DFT results

Task: estimate the phonons at Γ and the response to a field (r2SCAN+rVV10) result for Sr2BeN2 in I4/mmm (temperature: 300, bands: hse06, carriers: holes, doping: 19).
Answer: zero-frequency dielectric constant ε(0) given to AMSET 15.4 and effective polar-mode energy Epo 50 meV

Q: What does phonons at Γ and the response to a field (r2SCAN+rVV10) give for K2InSb2 in Pnma (temperature: 300, carriers: electrons, doping: 19)?
A: The zero-frequency dielectric constant ε(0) given to AMSET is 12.0 and the effective polar-mode energy Epo is 12 meV.

Q: What does phonons at Γ and the response to a field (r2SCAN+rVV10) give for BaCdAsI in P-3m1 (temperature: 300, bands: hse06, carriers: electrons, doping: 19)?
A: The zero-frequency dielectric constant ε(0) given to AMSET is 11.1 and the effective polar-mode energy Epo is 20 meV.

Task: estimate the phonons at Γ and the response to a field (r2SCAN) result for rhombohedral ZnBe₄Se₅ in R3m (temperature: 300, bands: hse06, carriers: holes, doping: 19).
Answer: zero-frequency dielectric constant ε(0) given to AMSET 7.9 and effective polar-mode energy Epo 52 meV

Q: What does phonons at Γ and the response to a field (r2SCAN) give for rock-salt ZnO in Fm-3m (temperature: 300, bands: hse06, carriers: electrons, doping: 19)?
A: The zero-frequency dielectric constant ε(0) given to AMSET is 24.4 and the effective polar-mode energy Epo is 67 meV.

Q: What does phonons at Γ and the response to a field (r2SCAN) give for 2H-LiNbS₂ (temperature: 300, bands: hse06, carriers: holes, doping: 19)?
A: The zero-frequency dielectric constant ε(0) given to AMSET is 14.7 and the effective polar-mode energy Epo is 48 meV.

Task: estimate the phonons at Γ and the response to a field (r2SCAN) result for hexagonal KNbS₂ in P6₃/mmc (temperature: 300, bands: hse06, carriers: holes, doping: 19).
Answer: zero-frequency dielectric constant ε(0) given to AMSET 11.7 and effective polar-mode energy Epo 26 meV

Q: What does phonons at Γ and the response to a field (r2SCAN) give for cubic barium aluminum niobate in Fm3̄m (temperature: 600, bands: hse06, carriers: electrons, doping: 21)?
A: The zero-frequency dielectric constant ε(0) given to AMSET is 28.0 and the effective polar-mode energy Epo is 79 meV.

Task: estimate the phonons at Γ and the response to a field (r2SCAN+rVV10) result for orthorhombic BeIBr in Pmm2 (temperature: 300, carriers: holes, doping: 19).
Answer: zero-frequency dielectric constant ε(0) given to AMSET 5.6 and effective polar-mode energy Epo 55 meV

Task: estimate the phonons at Γ and the response to a field (r2SCAN) result for tetragonal Sr₂PtH₄ in I4/mmm (temperature: 600, bands: hse06, carriers: electrons, doping: 20).
Answer: zero-frequency dielectric constant ε(0) given to AMSET 14.4 and effective polar-mode energy Epo 28 meV

Q: What does phonons at Γ and the response to a field (r2SCAN) give for orthorhombic LaRuH₅ in Immm?
A: The zero-frequency dielectric constant ε(0) given to AMSET is 29.6 and the effective polar-mode energy Epo is 33 meV.

Q: What does phonons at Γ and the response to a field (r2SCAN+rVV10) give for Sr3BiN in Pm-3m?
A: The zero-frequency dielectric constant ε(0) given to AMSET is 27.9 and the effective polar-mode energy Epo is 29 meV.

Task: estimate the phonons at Γ and the response to a field (r2SCAN) result for Mg2GeO4 in P4122 (temperature: 300, bands: hse06, carriers: electrons, doping: 19).
Answer: zero-frequency dielectric constant ε(0) given to AMSET 8.3 and effective polar-mode energy Epo 84 meV

Q: What does phonons at Γ and the response to a field (r2SCAN+rVV10) give for orthorhombic Li₂Hg₂Te₃ in Imm2 (temperature: 300, carriers: electrons, doping: 19)?
A: The zero-frequency dielectric constant ε(0) given to AMSET is 16.0 and the effective polar-mode energy Epo is 15 meV.

Q: What does phonons at Γ and the response to a field (r2SCAN) give for trigonal AlGeSbTe in P3m1 (temperature: 300, bands: hse06, carriers: holes, doping: 19)?
A: The zero-frequency dielectric constant ε(0) given to AMSET is 9.9 and the effective polar-mode energy Epo is 33 meV.

Q: What does phonons at Γ and the response to a field (r2SCAN) give for Be2PdS3 in P-4m2?
A: The zero-frequency dielectric constant ε(0) given to AMSET is 9.2 and the effective polar-mode energy Epo is 44 meV.

Q: What does phonons at Γ and the response to a field (r2SCAN+D4) give for tetragonal Pt₂TeBr₂ in I4̄m2 (temperature: 300, carriers: electrons, doping: 19)?
A: The zero-frequency dielectric constant ε(0) given to AMSET is 10.4 and the effective polar-mode energy Epo is 11 meV.

Task: estimate the phonons at Γ and the response to a field (r2SCAN+rVV10) result for orthorhombic Ge₂SbP₃ in Pnma (temperature: 300, bands: hse06, carriers: holes, doping: 19).
Answer: zero-frequency dielectric constant ε(0) given to AMSET 11.4 and effective polar-mode energy Epo 37 meV

Task: estimate the phonons at Γ and the response to a field (r2SCAN+rVV10) result for rhombohedral BiAlBr₆ in R3 (temperature: 300, bands: hse06, carriers: holes, doping: 19).
Answer: zero-frequency dielectric constant ε(0) given to AMSET 9.7 and effective polar-mode energy Epo 23 meV

Task: estimate the phonons at Γ and the response to a field (r2SCAN) result for sulvanite-type copper tantalum telluride (temperature: 300, bands: hse06, carriers: electrons, doping: 19).
Answer: zero-frequency dielectric constant ε(0) given to AMSET 8.8 and effective polar-mode energy Epo 17 meV

Task: estimate the phonons at Γ and the response to a field (r2SCAN+rVV10) result for tetragonal BaCdTe₂ in I4/mcm (temperature: 300, carriers: electrons, doping: 19).
Answer: zero-frequency dielectric constant ε(0) given to AMSET 14.9 and effective polar-mode energy Epo 17 meV

Task: estimate the phonons at Γ and the response to a field (r2SCAN+rVV10) result for tetragonal silver aluminum telluride in P4̄m2 (temperature: 300, carriers: holes, doping: 19).
Answer: zero-frequency dielectric constant ε(0) given to AMSET 9.4 and effective polar-mode energy Epo 31 meV

Task: estimate the phonons at Γ and the response to a field (r2SCAN+rVV10) result for Ca3N2H4 in R-3m (temperature: 300, carriers: electrons, doping: 19).
Answer: zero-frequency dielectric constant ε(0) given to AMSET 15.1 and effective polar-mode energy Epo 67 meV

Q: What does phonons at Γ and the response to a field (r2SCAN) give for orthorhombic ZnBe₂S₃ in Imm2 (temperature: 300, bands: hse06, carriers: holes, doping: 19)?
A: The zero-frequency dielectric constant ε(0) given to AMSET is 7.7 and the effective polar-mode energy Epo is 55 meV.

Q: What does phonons at Γ and the response to a field (r2SCAN) give for CuSiPS in Pca21 (temperature: 300, bands: hse06, carriers: holes, doping: 19)?
A: The zero-frequency dielectric constant ε(0) given to AMSET is 11.2 and the effective polar-mode energy Epo is 47 meV.

Task: estimate the phonons at Γ and the response to a field (r2SCAN+rVV10) result for rhombohedral LuSI in R3̄m (temperature: 300, carriers: holes, doping: 19).
Answer: zero-frequency dielectric constant ε(0) given to AMSET 9.3 and effective polar-mode energy Epo 22 meV

Q: What does phonons at Γ and the response to a field (r2SCAN) give for hexagonal MgHgO₂ in P6₃/mmc (temperature: 300, bands: hse06, carriers: holes, doping: 19)?
A: The zero-frequency dielectric constant ε(0) given to AMSET is 8.2 and the effective polar-mode energy Epo is 64 meV.

Task: estimate the phonons at Γ and the response to a field (r2SCAN+rVV10) result for CuGaI4 in I-4 (temperature: 300, bands: hse06, carriers: holes, doping: 19).
Answer: zero-frequency dielectric constant ε(0) given to AMSET 6.2 and effective polar-mode energy Epo 17 meV

Task: estimate the phonons at Γ and the response to a field (r2SCAN+rVV10) result for berndtite (tin disulfide) in P3̄m1 (temperature: 600, carriers: electrons, doping: 20).
Answer: zero-frequency dielectric constant ε(0) given to AMSET 13.1 and effective polar-mode energy Epo 39 meV

Q: What does phonons at Γ and the response to a field (r2SCAN) give for LaInH6 in R-3 (temperature: 300, bands: hse06, carriers: holes, doping: 19)?
A: The zero-frequency dielectric constant ε(0) given to AMSET is 25.2 and the effective polar-mode energy Epo is 94 meV.

Task: estimate the phonons at Γ and the response to a field (r2SCAN) result for orthorhombic SiP2 in Pbam (temperature: 300, bands: hse06, carriers: holes, doping: 19).
Answer: zero-frequency dielectric constant ε(0) given to AMSET 8.2 and effective polar-mode energy Epo 52 meV

Task: estimate the phonons at Γ and the response to a field (r2SCAN) result for orthorhombic CuGaSeS in I2₁2₁2₁.
Answer: zero-frequency dielectric constant ε(0) given to AMSET 10.8 and effective polar-mode energy Epo 34 meV